Computed values

With HSE06 ΔSCF on r2SCAN+rVV10 geometries, we obtain for an O atom (in C5H5MgO3; bonded to C and O; one of 2 alike) of the adsorbed product of the step O-Mg(C5H5)* + O3 → O-Mg(C5H5O3)* (earlier: MgCp2 binds at O-H and loses Cp as CpH) on hydroxylated MgO(111) (13.1 bridging OH/nm²) (surface concentration Γ = 1.09 nm⁻²) (remark: its lab check passed, but had no case like this; the product may have lower forms; less sure, as electrons probably drifted into a level that the hole pulls down) an O 1s BE (vs. E_vac of the adsorbate-free surface, one-point calibration to experiment) of 536.33 eV and a binding energy offset of the oxygen 1s photoemission peak from the substrate's own peak of 4.24 eV.

With HSE06 ΔSCF on r2SCAN+rVV10 geometries, we obtain for a surface O atom (bonded to 3 Zr, and to Zn of the adsorbate; 1.9 Å below the adsorbate-free surface's top heavy atom) beside the adsorbed product of the step O-H* + ZnEt2 → O-ZnEt* + C2H6 on hydroxylated monoclinic ZrO2(-111), with 2.3 terminal OH, 2.3 bridging OH and 2.3 H2O per nm² (coverage 0.75 per nm²) (remark: its lab check passed, but had no case like this; the product may have lower forms) an O 1s BE (vs. E_vac of the adsorbate-free surface, one-point calibration to experiment) of 534.39 eV and a binding energy offset of the oxygen 1s photoemission peak from the substrate's own peak of -0.11 eV.

With HSE06 ΔSCF on r2SCAN+rVV10 geometries, we obtain for a surface O atom (bonded to 2 H and Al; donating 2 H bonds to O; level with the adsorbate-free surface's top heavy atom; O-Al 1.82 Å) beside reacted acetic acid (split into C2H3O2 (on Al) and H (on O)) on AlN(0001) with OH (θ = 3/4) and H2O (θ = 1/4) coadsorbed on separate top-layer Al atoms (surface concentration Γ = 1.00 nm⁻²) (remark: its lab check passed, but had no case like this; the slab has an unscreened polarization field; the surface is metastable, as it has a lower form; the slab's own field lowers the top's lines by roughly 0.55 eV against the substrate's; other products may be lower) an O 1s BE (vs. E_vac of the adsorbate-free surface, one-point calibration to experiment) of 537.87 eV.

Calculations on an O atom (bonded to C, and to Zn of the surface; accepting an H bond from O) of intact adsorbed CO on hydroxylated wurtzite ZnO(0001), with 5.6 bridging OH per nm² (coverage 0.92 per nm²) with PBEsol ΔSCF on r2SCAN+rVV10 geometries (remark: the slab has an unscreened polarization field; the slab's own field lowers the top's lines by roughly 0.2 eV against the substrate's; a bond of the surface opens) yield an O 1s BE (vs. E_vac of the adsorbate-free surface, one-point calibration to experiment) of 534.55 eV and a binding energy offset of the oxygen 1s photoemission peak from the substrate's own peak of 1.03 eV.